DFT results

1. Ca24Ru5VO36 in P-3: HSE06, on the structure from r²SCAN clamped-ion dielectric permittivity ε(∞) 4.18
2. HfSnO4 in Cmmm: r²SCAN clamped-ion dielectric permittivity ε(∞) 4.18, lowest zone-center optical phonon frequency 121 cm^-1, highest Γ-point phonon frequency including LO–TO splitting 778 cm^-1
3. Bi2ZrO5 in No. 62: r²SCAN clamped-ion dielectric permittivity ε(∞) 6.70, lowest zone-center optical phonon frequency -8 cm^-1, highest Γ-point phonon frequency including LO–TO splitting 636 cm^-1
4. Mn3Al2Si3O12 in No. 230: HSE06, on the structure from r²SCAN+U clamped-ion dielectric permittivity ε(∞) 3.23
5. Mg2ZnO3 in No. 164: r²SCAN clamped-ion dielectric permittivity ε(∞) 3.46, lowest zone-center optical phonon frequency 142 cm^-1, highest Γ-point phonon frequency including LO–TO splitting 689 cm^-1
6. Mg2SnGeN4 in No. 31: HSE clamped-ion dielectric permittivity ε(∞) 4.83, lowest zone-center optical phonon frequency 109 cm^-1, highest Γ-point phonon frequency including LO–TO splitting 792 cm^-1
7. LaYO2(O2) in No. 8: r²SCAN clamped-ion dielectric permittivity ε(∞) 4.04, lowest zone-center optical phonon frequency 118 cm^-1, highest Γ-point phonon frequency including LO–TO splitting 856 cm^-1
8. InGa2AlO6 in P21/m: r²SCAN clamped-ion dielectric permittivity ε(∞) 3.63, lowest zone-center optical phonon frequency 75 cm^-1, highest Γ-point phonon frequency including LO–TO splitting 799 cm^-1
9. CaSi2B2O8 in No. 2: r²SCAN clamped-ion dielectric permittivity ε(∞) 3.19, lowest zone-center optical phonon frequency 97 cm^-1, highest Γ-point phonon frequency including LO–TO splitting 1273 cm^-1
10. Zr3SnO8 in No. 215: r²SCAN clamped-ion dielectric permittivity ε(∞) 5.00, lowest zone-center optical phonon frequency 116 cm^-1, highest Γ-point phonon frequency including LO–TO splitting 728 cm^-1
11. MgMoN2 in No. 194: HSE clamped-ion dielectric permittivity ε(∞) 10.66, lowest zone-center optical phonon frequency 124 cm^-1, highest Γ-point phonon frequency including LO–TO splitting 830 cm^-1
12. SrLa3MgAlO8 in Amm2: r²SCAN clamped-ion dielectric permittivity ε(∞) 4.25, lowest zone-center optical phonon frequency 50 cm^-1, highest Γ-point phonon frequency including LO–TO splitting 751 cm^-1